DFT results

According to r2SCAN+rVV10 with HSE06 band edges, P-4m2 AlInP2(100) [zincblende (110)] on P-3m1 SrMg2As2(0001) has a valence band step from SrMg2As2 to AlInP2 of -0.180 eV and a conduction band step from SrMg2As2 to AlInP2 of 0.149 eV.
At the r2SCAN+rVV10 with HSE06 band edges level, the cubic KMnF3(100)/tetragonal BiOI(001) heterointerface shows a valence band step from BiOI to KMnF3 of 0.765 eV and a conduction band step from BiOI to KMnF3 of 3.83 eV.
According to r2SCAN+rVV10 with HSE06 band edges, the cubic Cu3NbSe4(110)/cubic BaSnO3(110) heterointerface, coincidence cell 2 has a valence band step from BaSnO3 to Cu3NbSe4 of 2.54 eV and a conduction band step from BaSnO3 to Cu3NbSe4 of 2.10 eV.
According to r2SCAN+rVV10 with HSE06 band edges, the hexagonal BeO(10-10)/cubic Ge(111) heterointerface, coincidence cell 2 has a valence band step from Ge to BeO of -4.54 eV and a conduction band step from Ge to BeO of 4.39 eV.
Measurements on the interface of ZnTe with CdSe find a valence band offset of 0.7 eV (ZnTe's edge is the higher, derived from conduction offset and gaps) and a conduction band offset of 1.35 eV (ZnTe's edge is the higher, film). According to r2SCAN+rVV10 with HSE06 band edges, the cubic ZnTe(110)/cubic CdSe(110) heterointerface, coincidence cell 2 has a valence band step from CdSe to ZnTe of 0.764 eV and a conduction band step from CdSe to ZnTe of 1.41 eV.
At the r2SCAN+rVV10 with HSE06 band edges level, the tetragonal BaSe3(100)/SiC(100) [F-43m] heterointerface, coincidence cell 2 shows a valence band step from SiC to BaSe3 of 0.848 eV and a conduction band step from SiC to BaSe3 of 0.482 eV.
According to r2SCAN+rVV10 with HSE06 band edges, the tetragonal MgF2(100)/trirutile-type MgTa2O6(100) heterointerface has a valence band step from MgTa2O6 to MgF2 of -2.46 eV and a conduction band step from MgTa2O6 to MgF2 of 2.73 eV.
According to r2SCAN+rVV10 with HSE06 band edges, P42/m PdS(110) on F-43m BAs(110) has a valence band step from BAs to PdS of -0.470 eV and a conduction band step from BAs to PdS of -1.34 eV.